DFT results

Formula  System  Theory  Remark  Forward-switching intrinsic E_c, from the steepest gradient of the energy–polarization path [MV/cm]  E_c (intrinsic, max. path slope, backward) [MV/cm]
polar orthorhombic (Pca21) Hf0.5Zr0.5O2 with Y on 9.38% of the cation sites and V on 9.38% of the cation sites  stress-free, one quasi-random Hf13Zr13Y3V3O64 cell, uniform polarization reversal through the tetragonal structure  r2SCAN+rVV10  this method missed its lab check; the polar phase is strongly distorted; real films switch at far lower fields  17.5  11.6
Pca21 Al:ZrO₂ (6.25% Al on the cation sublattice, 1.56% compensating V_O on the O sublattice, dopants filling adjacent (001) cation planes in sequence)  uniform P → −P switching, polar ↔ spacer layer conversion, unstressed Zr₃₀Al₂O₆₃ cell  r2SCAN+rVV10  this method missed its lab check; real films switch at far lower fields  6.9  3.4
Gd-doped polar orthorhombic HfO₂ (Pca2₁) with Gd on 6.25% of cation sites and charge-compensating vacancies on 1.56% of O sites  -3% biaxially strained (111) film, disorder represented by a single Hf₃₀Gd₂O₆₃ SQS, concerted polarization flip via Pbcm as the oxygens pass between cations from one side of their plane to the other  r2SCAN+rVV10  this method missed its lab check; real films switch at far lower fields  14.9  14.9
polar orthorhombic (Pca21) ZrO2 with Mg on 3.12% of the cation sites, compensating vacancies on 1.56% of the O sites and uncompensated vacancies on 1.56% of the O sites  stress-free, one quasi-random Zr31MgO62 cell, uniform polarization reversal with oxygen crossing the cation planes, through Pbcm  DFT-LDA  the same calculation in r2SCAN+rVV10 missed its lab check; real films switch at far lower fields  13.2  12.9
polar orthorhombic (Pca21) HfO2 with In on 6.25% of the cation sites and compensating vacancies on 1.56% of the O sites  (111) film at +2% biaxial strain, one quasi-random Hf30In2O63 cell, uniform polarization reversal with oxygen crossing the cation planes, through Pbcm  DFT-LDA  the same calculation in r2SCAN+rVV10 missed its lab check; real films switch at far lower fields  20.0  21.1
polar Pca2₁ HfO₂ with cation-site fractions of 6.25% La and 6.25% Ta  (001) thin film, in-plane biaxial strain -2%, one Hf₂₈La₂Ta₂O₆₄ quasirandom supercell, homogeneous ferroelectric switching with the path passing through the tetragonal polymorph  DFT-LDA  the same calculation in r2SCAN+rVV10 missed its lab check; real films switch at far lower fields  14.5  14.1
Hf₀.₅Zr₀.₅O₂:Se in the polar Pca21 orthorhombic phase, 3.12% anion-site substitution  unstressed, one Hf₁₆Zr₁₆O₆₂Se₂ SQS, uniform polarization inversion, SA-type oxygen displacement across the cation planes, Pbcm structure on the path  DFT-LDA  the same calculation in r2SCAN+rVV10 missed its lab check; real films switch at far lower fields  12.6  13.7
Mg-Zr co-doped wurtzite AlN with 16.7% Mg and 16.7% Zr on the cation sites  (0001) film, +3% biaxial strain, Al₃₂Mg₈Zr₈N₄₈ SQS cell, homogeneous polarization switching via the h-BN-like structure  DFT-LDA  the same calculation in r2SCAN+rVV10 missed its lab check; real films switch at far lower fields  8.4  7.7